Calculations on the (11-20) surface of TlAlPAs (P3m1) (8.2 Å film) with PET-OMat-S+D3(BJ) (machine-learned potential) yield a specific surface energy of 0.56 J m-2.